First-principles data

When LiMnP3O9 (space group P212121, no. 19) is calculated with r2SCAN+U, the C44 is 23.4 GPa, the C55 is 39.9 GPa and the C66 is 49.9 GPa.
When In6Ga2Sn (space group C2/m, no. 12) is calculated with r²SCAN (remark: elastically unstable), the C11 is 43.4 GPa, the C12 is 33.3 GPa, the C13 is 41.4 GPa, the C22 is 45.1 GPa, the C23 is 41.9 GPa and the C33 is 58.5 GPa.
We ran r²SCAN on rock salt CaS (space group Fm-3m, no. 225) and found that its C11 is 136 GPa, its C12 is 24.0 GPa and its C44 is 36.3 GPa.
When FePt3Zn (space group C2/c) is calculated with r²SCAN, the C11 is 316 GPa, the C12 is 187 GPa, the C13 is 141 GPa, the C22 is 269 GPa, the C23 is 164 GPa and the C33 is 342 GPa.
We ran r²SCAN on CaYPdPt (space group F-43m, no. 216) and found that its C11 is 136 GPa, its C12 is 67.8 GPa and its C44 is 35.1 GPa.
When Hf3S (space group Cmcm, no. 63) is calculated with r²SCAN, the C11 is 171 GPa, the C12 is 117 GPa, the C13 is 158 GPa, the C22 is 197 GPa, the C23 is 65.7 GPa and the C33 is 145 GPa.
We ran r²SCAN on Sc6As5Se (space group C2/m) and found that its C46 is 16.3 GPa.
When FeCo7 (space group Cmmm, no. 65) is calculated with r²SCAN, the C11 is 383 GPa, the C12 is 74.8 GPa, the C13 is 177 GPa, the C22 is 380 GPa, the C23 is 169 GPa and the C33 is 264 GPa.